DFT results

crystal  space group  theory  remark  ΔE<sub>f</sub> [eV per atom]
Al<sub>3</sub>Ga<sub>4</sub>P<sub>6</sub>As  R3m  r²SCAN  -  -0.60
BePb<sub>4</sub>S<sub>4</sub>Te  I4/m  MACE-MPA-0 (machine-learned potential)  -  -0.37
AuPdTi  I4mm  HSE  doubtful: it includes the strain energy of another functional's geometry  -0.68
Mg₂Cd₃SeSTe₃  C222₁  HSE  doubtful: it includes the strain energy of another functional's geometry  -0.81